Crystal  Space group  Case  measured  Functional  Remark  Result
monoclinic Ag2AlTe3(010)  Cc  6.6 Å thick film  -  r²SCAN  -  surface energy 0.37 J/m²
tetragonal Ba5Bi2O2  P4/mmm  neutral bismuth vacancy defect (8-fold site), 36-atom host supercell  -  GGA-PBEsol  doubtful: the moment doesn't fit the electron count, so bands are partly filled on this k-mesh  net spin moment of the cell 0.501 μB; largest spin moment on one atom 0.009 μB
tetragonal Ta2Rh2In(001)  I4/mmm  8.4 Å thick film  -  LDA  -  work function 4.09 eV
Ti6Rh7Al16  Fm-3m  Nb substituting for Ti, 1 in 6  -  r²SCAN-L  -  density of states within about 0.4 eV of the Fermi level 0.460 states/eV per atom
tetragonal Co2PtNi  I4/mmm  -  -  GGA-PBEsol  -  magnetic moment 1.14 μB per atom
roquesite (copper indium sulfide)  -  antimony atom occupying an indium lattice site, on 1 of 8 sublattice sites  undoped CuInS2 (tetragonal, I-42d): band gap 1.5 eV (direct)  HISS  -  theoretical widest gap near the Fermi level 1.343 eV; theoretical gap between filled and empty levels 1.343 eV
monoclinic Y2STeSe  Cm  -  -  r²SCAN+D3(BJ)  doubtful  electron effective mass 0.65 electron masses
tetragonal In4AlSb5  I-4  -  -  DSH  -  theoretical widest gap near the Fermi level 0.812 eV; theoretical gap between filled and empty levels 0.812 eV
monoclinic NiV2O6 (nickel metavanadate)  C2/c  -  -  HSE  -  largest spin moment on one atom 1.755 μB
Cu2CdGeS4  I-42m  -  Cu2CdGeS4 (orthorhombic, Pmn21): band gap 2.05 eV  HSE  -  theoretical band gap 1.65 eV
Sn2Cr3Se8  C2/m  neutral Cr vacancy (site 1 of 2), 26-atom cell  -  r²SCAN  -  mean outward shift of the defect site's first shell of neighbours 0.118 Å; largest shift of a host atom 0.142 Å
orthorhombic Zn4S2SeTe  Pmm2  neutral sulfur on the tellurium site, 32-atom cell, chemical potentials of the pure elements  -  r²SCAN  -  formation energy -0.95 eV
orthorhombic Ca2AgN(001)  Cmcm  14.6 Å thick film  -  MS0  doubtful  work function 2.83 eV
monoclinic Ba3In4Ge2(010)  C2/m  4.8 Å thick film  -  HSE  -  theoretical band gap 0.00 eV
monoclinic Sr5CaO6  C2/m  -  -  HSE  -  volume 16.7 Å³ per atom
orthorhombic PtNi3Zn4  Pmmm  -  -  GGA-PBEsol  -  density of states within about 0.4 eV of the Fermi level 0.349 states/eV per atom
Hf3TiS4Se4  -  two-dimensional structure  -  optB88-vdW  -  electron affinity 5.59 eV
monoclinic TaTe4 (tantalum tetratelluride)  C2/c  zinc atom occupying a tantalum lattice site, on 1 of 6 sublattice sites  -  optB88-vdW  doubtful: it includes the strain energy of another functional's geometry  substitution energy 1.72 eV
Y5RhAu4  P4/mmm  neutral Y vacancy (site 2 of 3), 40-atom cell  -  HSE  -  density of states within about 0.4 eV of the Fermi level 0.521 states/eV per atom
tetragonal Zr3TiN4(100)  I4/mmm  11.2 Å thick film  -  LDA  -  work function 2.87 eV
cubic Pd (palladium)  Fm-3m  (311)-oriented surface, 8.2 Å thick film  -  r²SCAN+SOC  -  density of states within about 0.2 eV of the Fermi level 1.963 states/eV per atom
rhombohedral Ta5NbN3  R3  neutral nitrogen vacancy defect, 36-atom host supercell  -  HSE12s  -  density of states within about 0.4 eV of the Fermi level 0.376 states/eV per atom
monoclinic Ga2TeSe  C2/m  -  -  MS0  doubtful  electron effective mass 0.31 electron masses
hexagonal TiCu3(10-10)  P63/mmc  9.2 Å thick film  -  optB86b-vdW  -  work function 4.19 eV
hexagonal Y2Fe3Al(10-10)  P63/mmc  8.9 Å thick film  -  HSE  -  work function 2.72 eV
TiPt3Se8  P2/m  -  -  rev-vdW-DF2  -  volume 21.3 Å³ per atom
tetragonal GdPtSi(110)  I41md  4.3 Å thick film  -  PBEsol+SOC  -  density of states within about 0.2 eV of the Fermi level 1.642 states/eV per atom; largest spin moment on one atom 6.709 μB; largest orbital moment on one atom, in size 0.247 μB
triclinic Pb4Sn2Mg2Te7S  P1  -  -  PET-OMAD-S (machine-learned potential)  -  shear modulus (Hill average) 18.71 GPa; Young's modulus (Hill average) 48.39 GPa; highest zone-centre vibration of the computed cell 226.7 cm⁻¹; energy of mixing from Pb2SnMgTe4 and Pb2SnMgS4 in the C2/m structure 9.249 meV/atom; Poisson's ratio (Hill average) 0.293; longitudinal speed of sound in a polycrystal 3.009 km/s
monoclinic MgPt2Si2  C2/m  neutral interstitial carbon, 30-atom host supercell  -  r²SCAN  -  largest shift of a host atom 0.512 Å
tetragonal Ir5ZnAl4  P4/mmm  -  -  GAM  doubtful: it includes the strain energy of another functional's geometry  formation energy -0.80 eV per atom
FeSi-type RuSi  P213  Re substituting for Ru, 1 in 16  -  GGA-PBEsol  -  substitution energy 0.90 eV
tetragonal Mg2AgGeTe4  I-42m  gallium atom occupying a germanium lattice site, on 1 of 5 sublattice sites  -  r²SCAN  -  substitution energy -1.51 eV